Computed values

NaBa2Fe2N3 in C2/c by DFT-r2SCAN -> valence-band separation E$_{v1}$ − E$_{v2}$ within the VBM spin channel 0.74 eV
TlO(OH) in Pmn2$_{1}$ by DFT-r2SCAN -> ΔE(VB1–VB2) 0.00 eV
Mg$_{2}$PdAl in P6$_{3}$/mmc by DFT-r2SCAN -> average Bader volume per Mg atom 6.9 Å^3, average Bader volume per Pd atom 43.1 Å^3, average Bader volume per Al atom 15.1 Å^3
Mg30SnVO32 in P4/mmm by r²SCAN+U -> VBM offset between the two spin channels 0.10 eV, energy of the other spin channel's band edge above the conduction band minimum 0.05 eV
β-lithium hexafluorotitanate(III) by r²SCAN+U -> dE_g/dP -4.7 meV/GPa, theoretical derivative of the band gap with respect to ln V 0.25 eV, theoretical volume deformation potential of the minimum direct band gap 0.22 eV, slope of ln(magnetic moment) vs. ln(volume) 0.02, bulk modulus of elasticity 52.4 GPa
TiPt$_{12}$Zn$_{3}$ in P4/mmm by DFT-r2SCAN -> average Bader charge of Ti 1.70 e, average Bader charge of Pt -0.34 e, average Bader charge of Zn 0.79 e
LaWN$_{3}$ (lanthanum tungsten nitride) in P4mm by DFT-r2SCAN -> optical reflectivity R at 450 nm 35 %, optical reflectivity R at 550 nm 31 %, optical reflectivity R at 633 nm 29 %, optical reflectivity R at 650 nm 29 %
Zr$_{5}$SiBi$_{3}$ in P6$_{3}$/mcm by DFT-r2SCAN -> bulk elastic modulus 109 GPa
NaNi$_{2}$NpO$_{6}$ in R3 by r²SCAN+U -> ΔH$_{f}$ -2.00 eV atom⁻¹
Na2MnGeBr6 in R3 by r²SCAN+U+rVV10 -> basal-plane hole effective mass 2.4 m₀, m$_{h}$* along c 2.0 m₀
Y$_{2}$PdPt in Pmc2$_{1}$ by DFT-r2SCAN -> Drude plasma energy ħΩ_p 3.64 eV, rms band velocity at the Fermi level 4.23 ×10⁵ m/s, product of resistivity and mean free path 16.6 ×10⁻¹⁶ Ω m², ω$_{p}$,min 2.99 eV, maximum plasma frequency 4.00 eV, product of bulk resistivity and mean free path (ρ$_{0λ}$) along the optimal axis 13.9 ×10⁻¹⁶ Ω m²
Pt$_{2}$RhIn in P4/mmm by DFT-r2SCAN -> Drude plasma energy ħΩ_p 5.83 eV, rms band velocity at the Fermi level 4.95 ×10⁵ m/s, product of resistivity and mean free path 7.84 ×10⁻¹⁶ Ω m², ω$_{p}$,min 5.38 eV, maximum plasma frequency 6.04 eV, product of bulk resistivity and mean free path (ρ$_{0λ}$) along the optimal axis 7.45 ×10⁻¹⁶ Ω m²